## TaSeS (R3m, rhombohedral), R3m ordering, 25% unlike pairs
rev-vdW-DF2 results
enthalpy of formation: -1.0 eV atom⁻¹

## Ta8Ni3Pt (Ibam, orthorhombic)
DFT (PBEsol) results
enthalpy of formation: -0.3 eV atom⁻¹

## Zn2Bi2O7 (C2/m, monoclinic)
DFT (PBEsol) results
enthalpy of formation: -0.9 eV atom⁻¹

## Mg6FeCoC8 (P-1, triclinic)
r2SCAN meta-GGA results
enthalpy of formation: 0.1 eV atom⁻¹

## Mn4PAs3 (Pm, monoclinic)
r2SCAN meta-GGA results
remark: doubtful: it includes the strain energy of another functional's geometry
enthalpy of formation: -0.3 eV atom⁻¹

## PbAg2IrF8 (P2/m, monoclinic)
DFT (PBEsol) results
enthalpy of formation: -1.5 eV atom⁻¹

## TiCu4Al3 (P4/mmm, tetragonal)
mBEEF results
remark: doubtful: it includes the strain energy of another functional's geometry
enthalpy of formation: -0.3 eV atom⁻¹

## CdZn3S3Se (Amm2, orthorhombic)
PET-MAD-S 1.6 (machine-learned potential) results
enthalpy of formation: -0.9 eV atom⁻¹

## HfZrTi2Pd2 (I4/mmm, tetragonal), I4/mmm ordering, 80% unlike pairs
r2SCAN meta-GGA results
enthalpy of formation: -0.5 eV atom⁻¹

## Re3Si (Fm-3m, cubic)
DFT (PBEsol) results
enthalpy of formation: 0.1 eV atom⁻¹
experiment: Re3Si (phase not stated): formation enthalpy -12.6 kcal/mol, or -0.137 eV/atom (298 K)

## Ti6RuGa2 (P-62m, hexagonal)
HSE06 hybrid DFT results
enthalpy of formation: -0.4 eV atom⁻¹

## LaPtPO (P4/nmm, tetragonal)
mBEEF results
remark: doubtful: it includes the strain energy of another functional's geometry
enthalpy of formation: -2.1 eV atom⁻¹

## TiP2O6F2 (P-3, trigonal)
r2SCAN+D3(BJ) results
enthalpy of formation: -2.8 eV atom⁻¹

## ScAuAl (P-62m)
HSE06 hybrid DFT results
enthalpy of formation: -0.8 eV atom⁻¹

## Sn5Si10C (P3m1, trigonal)
MACE-MPA-0 (machine-learned potential) results
enthalpy of formation: 0.2 eV atom⁻¹

## Pd2PtHg2O8 (C2/m, monoclinic)
AM05 results
remark: doubtful: it includes the strain energy of another functional's geometry
enthalpy of formation: -0.4 eV atom⁻¹

## Co3Fe5 (Pmm2, orthorhombic)
DFT (PBEsol) results
remark: doubtful: it relaxed to a cell whose proportions differ from the given one's by over 8%
enthalpy of formation: 0.0 eV atom⁻¹

## Pt2SSeTe2 (R3m, rhombohedral)
r2SCAN meta-GGA results
remark: doubtful: it includes the strain energy of another functional's geometry
enthalpy of formation: 0.0 eV atom⁻¹

## Ba2Hf2ZrO8 (C2/m, monoclinic)
DFT (PBEsol) results
enthalpy of formation: -3.4 eV atom⁻¹

## ZrBi (P213, cubic)
vdW-DF-cx results
remark: doubtful: it includes the strain energy of another functional's geometry
enthalpy of formation: -0.5 eV atom⁻¹

## SrPtGa6 (P4/mmm)
HSE06 hybrid DFT results
remark: doubtful: it includes the strain energy of another functional's geometry
enthalpy of formation: -0.6 eV atom⁻¹

## NbFe3 (Pm-3m, cubic)
RPA@PBEsol results
remark: doubtful: it includes the strain energy of another functional's geometry
enthalpy of formation: 0.1 eV atom⁻¹

## BaMgS2 (Pmmn)
MACE-MPA-0 (machine-learned potential) results
enthalpy of formation: -1.7 eV atom⁻¹

## PbSi4O9 (C2, monoclinic)
MACE-MPA-0 (machine-learned potential) results
enthalpy of formation: -2.7 eV atom⁻¹